First-principles data

Mo(C6H6)2 on the bare TiN(100) surface, undissociated, 0.86 molecules/nm²
functional: rev-vdW-DF2
remark: the same calculation in r2SCAN+rVV10 missed its lab check
adsorption energy (negative if bound): -0.72 eV

bare W(110), reaction Mo(C6H6)2 → C12H11Mo* + H* (by C-H scission) at a full inhibitor layer of butanethiol (bound by BuSH → C4H9* + S* + ½ H2; 2.7 per nm²), 1.48 nm² cell
functional: optB88-vdW//r2SCAN+rVV10
remark: not checked against measurements; a structure isn't fully relaxed; from a constrained structure, not a true saddle; the inhibitors move aside, over an unknown barrier; the top may be a constrained point on the way into the layer; the true top may be higher
transition-state energy (relative to the separated reactants): 0.84 eV
shift of the transition-state energy by the inhibitor (inhibited less uninhibited surface, each at its best site): 3.71 eV

C5Me5H adsorbed on hydroxylated α-Al2O3(0001), with 15.3 bridging OH per nm², undissociated, 0.73 molecules/nm²
functional: RPBE-D3//r2SCAN+rVV10
remark: not checked against measurements
adsorption energy (negative if bound): -1.06 eV

gas-phase dissociation Si(NEtMe)(OMe)3⁺ → Si(OMe)3 + NEtMe⁺ (rearranged)
functional: ωB97M-V//ωB97X-D3(BJ)
remark: not checked against measurements
dissociation energy at 0 K: 2.02 eV

CCCHCHCHCC* fragmentation step giving CHCHCC* + CHCC* on an Mo(110) slab
functional: r2SCAN+rVV10//rev-vdW-DF2
remark: the same calculation in rev-vdW-DF2 missed its lab check
activation barrier from the adsorbed reactant: 1.15 eV

a-Si3N4 surface bearing 4.3 NH2 groups and 4.3 NH groups per nm², tetrakis(dimethylamido)hafnium adsorbed on a full inhibitor layer of 2,2,6,6-tetramethyl-3,5-heptanedione (enol) (bound by Hthd + NH2* → C11H19O2* + NH3; 1.7 per nm²), 1.16 nm² supercell, gas pressure 10 Pa
functional: transition-state theory on rev-vdW-DF2//r2SCAN+rVV10
remark: not checked against measurements; one patch of a glass that a learned potential made; the slab has a lower form; with estimated vibrations
log10 of the equilibrium fractional coverage by the intact molecule, ignoring reactions (250 °C): -10.4

single gas-phase pair of neutral B and C atoms, lowest-energy state found, zero impact parameter, as a function of c.m. collision energy
functional: scalar-relativistic PBE0
remark: not checked against measurements
distance of closest approach (at 1000 eV): 0.1767 Å
distance of closest approach (at 3000 eV): 0.0878 Å

the gas-phase dissociation HfBr4⁺ → HfBr3⁺ + Br
functional: ωB97M-V//ωB97X-D3(BJ)
remark: not checked against measurements
dissociation energy at 0 K: 1.59 eV

amorphous In-Ga-Zn-O (In:Ga:Zn = 3:1:1), O atom (bonded to 2 In and 1 Ga at 1.88 to 2.28 Å), undefected host, quenched structure no. 2
functional: r2SCAN with semicore states
remark: such values missed their lab check; a learned potential made the glass
quadrupole coupling C_Q of ¹⁷O: 3.81 MHz

cation-codoped polar orthorhombic Hf0.5Zr0.5O2 containing Y (6.25% of cation sites) and Ta (6.25% of cation sites), fully relaxed (zero stress), one Hf14Zr14Y2Ta2O64 SQS realization, single ferroelectric domain, Voigt axes 1 ∥ long lattice vector and 3 ∥ P counted from fluorite
functional: DFT-LDA
remark: not checked against measurements
piezoelectric constant e33: -1.63 C/m²
piezoelectric constant e31: -1.27 C/m²
piezoelectric constant e32: -1.49 C/m²
piezoelectric constant e15: -0.16 C/m²
piezoelectric constant e24: 0.76 C/m²

amorphous In-Ga-Zn-O (In:Ga:Zn = 3:1:2), O atom (neighbours In at 2.08 Å (which has 6 O), In at 2.14 Å (5 O), In at 2.15 Å (5 O), In at 2.63 Å (5 O); 2.65 Å from the defect) at an O vacancy (charge 0; the missing O was bonded to 3 In; nearest metals In at 1.8 Å, In at 1.8 Å, In at 2.1 Å, Ga at 3.6 Å and Zn at 3.7 Å), broadening of 1 eV, energy axis shifted so the ZnO peak matches experiment
functional: LAK with a full core hole on r2SCAN geometries
remark: not checked against measurements; a learned potential made the glass
peak cross-section of the O K-edge absorption (1st of 2 peaks): 1.07 Mb
peak cross-section of the O K-edge absorption (2nd of 2 peaks): 0.63 Mb

an O vacancy with added N near the interface of amorphous Al2O3 on amorphous InGaZn4O7, 2.2 Å into the amorphous InGaZn4O7 from interface 1
functional: HSE
remark: one site in one model; this method missed its lab check
isotropic N-14 hyperfine coupling of the atom with the most spin (charge state 0): 25.9 MHz